Calculated properties

When Pt on S's site in free-standing monolayer 1T-HfS2 is calculated with r²SCAN+rVV10 (remark: not checked against measurements), the E_f^0 (fcc Pt and α-S references) is 2.54 eV.
We ran HSE06 on Cl_ad on free-standing puckered single-layer GeSe (remark: not checked against measurements) and found that its formation energy of the neutral defect relative to gas-phase Cl2 is -0.66 eV.
We ran r²SCAN+rVV10 on an adatom of F on free-standing monolayer MoS2 (2H) under 2% biaxial tension (remark: not checked against measurements) and found that its formation energy of the neutral defect relative to gas-phase F2 is -0.56 eV.
We ran HSE06 on two O-for-Te substitutions on adjacent sites of one Te plane in free-standing 2H-phase monolayer MoTe2 (remark: a lower bound, as the guest's own compounds aren't counted; not checked against measurements) and found that its E_form of the neutral defect, Mo-rich, O reference: O2 gas is -3.65 eV and its E_form of the neutral defect, Te-rich, O reference: O2 gas is -2.65 eV.
We ran r²SCAN+rVV10 on F on S's site in free-standing monolayer WS2 (2H) under 4% biaxial tension (remark: a lower bound, as the guest's own compounds aren't counted; not checked against measurements) and found that its E_form of the neutral defect, W-rich, F reference: F2 gas is -1.35 eV and its E_form of the neutral defect, S-rich, F reference: F2 gas is -0.16 eV.
We ran rev-vdW-DF2 on Hf on W's site beside O on Se's site in free-standing monolayer 2H-WSe2 (remark: not checked against measurements) and found that its formation energy when neutral (from hcp Hf, O2 gas, bcc W and solid Se) is -3.07 eV.